Simulation summary

HSE06 gives the AgZnInTe3 (010) surface [Cm] (8.9 Å film) a surface energy of 0.23 J m-2.
r2SCAN predicts that the Tl2Cu2SnSe4 (110) surface [Fmm2] (16.0 Å film) (remark: doubtful: the cells may differ in a second way, such as a distortion that only some of them made, so their differences needn't come from the stated change) has a CBM depth below vacuum of 4.46 eV.
r2SCAN predicts that the (010) surface of V3S4 (trivanadium tetrasulfide) [C2/m] (4.8 Å film) (remark: not the ground state) has a total magnetic moment per atom of 0.42 μ_B/atom.
PBEsol predicts that the LaRh2Si2N (100) surface [I4/mmm] (6.0 Å film) has a surface energy of 1.97 J m-2.
PBEsol predicts that Ti(Ca) in Ca2CoC [I-42d] (1 in 12) has a N(E) within ~0.4 eV of EF of 0.639 states/eV per atom.
PBEsol predicts that In(Al) in UAl3 (uranium trialuminide) [Pm-3m] (1 in 24) (remark: not the ground state) has a N(E) within ~0.4 eV of EF of 1.587 states/eV per atom, a spin polarization near EF of 46.78 %, a total spin magnetic moment of the cell of 17.8 Bohr magnetons and a maximum spin magnetic moment on a single atom of 1.763 Bohr magnetons.
optB88-vdW predicts that a sheet of Hf2S3Se [Pm] (4 layers) has a harmonic mean of the directional hole effective masses of 0.235 m0.
PBEsol+DMFT gives MgNi3 [P63/mmc] a long-time d-shell moment in the paramagnet (maximum over sites) of 0.223 Bohr magnetons, a max. instantaneous d moment of 0.971 Bohr magnetons and a quasi-particle mass in units of the bare band mass of 1.994.
rev-vdW-DF2 gives a sheet of Hf2ZrSe4Te2 [Cm] (1 layer) a formation energy per atom of -1.09 eV per atom.
PBEsol gives neutral Sc(In) in Sc2InN3 [Pmmm] (48-atom cell, from the pure elements) a ΔEf of -4.74 eV.
r²SCAN+SOC predicts that Al(Sn) in SiSn [Pmna] (1 in 16) has a N(E) within ~0.4 eV of EF of 0.088 states/eV per atom.
PBEsol predicts that AuCuF6 [P21/c] has a cell volume per atom of 14.2 Å^3/atom.
PBEsol gives the HfTaGe (001) surface [P4/nmm] (7.4 Å film) a work function φ of 3.26 eV.
PBEsol gives the (001) surface of PdAu4Ag4 [I4/mmm] (8.0 Å film) (remark: doubtful: the k-mesh, or the interpolation on it, may be too coarse) a N(E) within ~0.2 eV of EF of 0.313 states/eV per atom.
HSE12 gives Sb(Se) (next to 2 Bi, 1 La and 3 Li) in Li2LaBiSe4 [P2/m] (1 in 16) a computed largest energy gap near the Fermi level of 0.536 eV and a computed E_LUMO − E_HOMO of 0.000 eV.
optB88-vdW gives Bi(Sn) in BeAg2SnS4 [I-42m] (1 in 4) (remark: doubtful: it includes the strain energy of another functional's geometry) an energy of substitution of 1.06 eV.
r2SCAN predicts that Sr2Cu3AuSn4 [P1] has a cell volume per atom of 23.2 Å^3/atom.
LDA predicts that Zn3HgSe2Te2 [Amm2] (remark: doubtful: it includes the strain energy of another functional's geometry) has a formation energy per atom of -0.40 eV per atom.
r2SCAN predicts that Fe(Co) (site 4 of 4) in TiTaNb2Co8 [P3m1] (1 in 24) (remark: doubtful) has a N(E) within ~0.4 eV of EF of 1.205 states/eV per atom, a spin polarization near EF of -19.30 %, a total spin magnetic moment of the cell of 36.57 Bohr magnetons and a maximum spin magnetic moment on a single atom of 2.623 Bohr magnetons.
rev-vdW-DF2 predicts that TiRuO3 [P21/m] (remark: doubtful) has an electron effective mass of 1.19 m0.
SOGGA11 predicts that BaSr15 [P4/mmm] has a N(E) within ~0.4 eV of EF of 1.341 states/eV per atom.
PBEsol gives Pb(Ga) in Co7Ga [Fm-3m] (1 in 4) an energy of substitution of 2.65 eV.
PBEsol gives the Pd8CuGe2 (001) surface [Immm] (17.2 Å film) a work function φ of 5.01 eV.
PBEsol gives ZrIrIn5 [P4/mmm] a N(E) within ~0.4 eV of EF of 0.444 states/eV per atom.